Simulation summary

At the ωB97X-D3(BJ) level, the reactant complex of the gas-phase ligand exchange TiH2Br2 + BH3 → TiH3Br + BH2Br (singlet) shows a H-B Mayer bond order (additional bond between the two reactants) of 0.69 and a total Hirshfeld charge on the first reactant's atoms of 0.08 e.